Computed values

hydroxylated hexagonal La2O3(0001), with 10.0 OH per nm², Si atom (in Cl3Si; bonded to 3 Cl, and to O of the surface) of reacted SiCl4 (split into Cl3Si (on O) and Cl (on La)), coverage 0.83 per nm²; r2SCAN ΔSCF on r2SCAN+rVV10 geometries (remark: its lab check passed, but had no case like this; one of several forms of this termination; the surface is metastable, as it has a lower form; other products may be lower; a little less sure, as it converged slowly); Si 2p3/2 BE (vs. E_vac of the adsorbate-free surface, one-point calibration to experiment) 106.72 eV
the gas-phase oxidative addition Pt(CH3)2(cod) + N2H4 → Pt(CH3)2(NH2)2(cod), cod: 1,5-cyclooctadiene; transition-state theory with Eckart tunneling on ωB97M-V//ωB97X-D3(BJ) (remark: this method missed its lab check on rates; spin-contaminated; may be far slower at low pressure); log10 of the ratio of reaction rate to collision rate at 100 °C in the high-pressure limit -43.0; log10 of the ratio of reaction rate to collision rate at 200 °C in the high-pressure limit -35.0; log10 of the ratio of reaction rate to collision rate at 300 °C in the high-pressure limit -29.7; log10 of the ratio of reaction rate to collision rate at 400 °C in the high-pressure limit -25.9